First-principles data

compound  system  method  change in the surface-normal dipole moment per cell on adsorption, positive if its positive end is on the vacuum side [e Å]  ΔZPE for adsorption [eV]  entropy change upon adsorption within the harmonic approximation, T = 250 °C, p = 1 bar [J/(mol K)]
hydroxylated α-cristobalite SiO₂(101) (4.9 single silanols/nm²)  butanethiol adsorbed, 1.63 nm² of surface per supercell  r2SCAN+rVV10  0.17  0.05  -179